First-principles data

germanium dangling bond with two Si back-bonds and one Ge back-bond near the SiO2/Si0.5Ge0.5(001) interface, Si0.5Ge0.5 relaxed, 0.5 Å into the Si0.5Ge0.5 from interface 2, total charge 0, reaction: Ge-H + NH3 → Ge-NH2 + H2 by r2SCAN+rVV10 (remark: one path at one site in one model; an end point may not be fully relaxed; not checked against measurements) -> energy of the transition state relative to the neutral passivated site alone and NH3 in the gas 1.19 eV, energy of the final state relative to the neutral passivated site alone and NH3 in the gas 0.93 eV